When FeNiCu (space group P3m1) is calculated with GGA-PBEsol, the net magnetization is 1.01 μB per atom.
When CoNiAl$_{2}$(100) (space group I4/mmm) (film thickness 6.1 Å) is calculated with GGA-PBE, the net magnetization is 0.00 μB per atom.
When beta-FeB (space group Pnma) is calculated with GGA-PBE, the net magnetization is 0.59 μB per atom. When it is measured, the saturation moment per atom is 0.56 μB (FeB type, bulk magnetic measurements).
When anti-ThCr2Si2-type Ce$_{2}$BiO$_{2}$ (space group I4/mmm) is calculated with revPBE+D3(BJ), the net magnetization is 0.40 μB per atom.
When a two-dimensional structure of BiCrS$_{2}$Br$_{2}$ (space group Pmm2) (number of layers: 1) is calculated with rev-vdW-DF2, the net magnetization is 0.50 μB per atom.
We ran GGA-PBEsol on a two-dimensional structure of FeCl$_{2}$ (space group R$\bar{3}$m) (number of layers: 1) and found that its net magnetization is 1.33 μB per atom.
We ran GGA-PBE on the (11-20) surface of FePd (space group R-3m) (8.2 Å film) and found that its net magnetization is 1.64 μB per atom.
When a film, in (0001) orientation, of VSi$_{2}$ (roughly 10 angstroms thick) is calculated with r²SCAN, the net magnetization is 0.26 μB per atom.
We ran WC on the (110) surface of RhCoAl2 (space group P4/mmm) (8.3 Å film) and found that its net magnetization is 0.07 μB per atom.
We ran GGA-PBE on L10 NiFe(101) (film thickness 12.3 Å) and found that its net magnetization is 1.67 μB per atom.
We ran LDA on the (110) surface of L10 MnGa (space group P4/mmm) (9.6 Å film) and found that its net magnetization is 1.33 μB per atom.
When the (10-10) surface of hcp Co (space group P63/mmc) (12.8 Å film) is calculated with GGA-PBE, the net magnetization is 1.64 μB per atom.
When CdMnSe$_{2}$ (space group R3m) is calculated with PW91, the net magnetization is 1.25 μB per atom.
We ran WC on a film, in (111) orientation, of NiTi$_{2}$ (approx. thickness 10 Å, Ta instead of the outermost Ti) and found that its net magnetization is 0.13 μB per atom.
When TiNbCo$_{2}$ (space group P4/mmm) is calculated with GGA-PBE, the net magnetization is 0.62 μB per atom.
When a (100) film of VO2 (about 9 Å thick, with S for the outermost O) is calculated with GGA-PBE, the net magnetization is 0.33 μB per atom.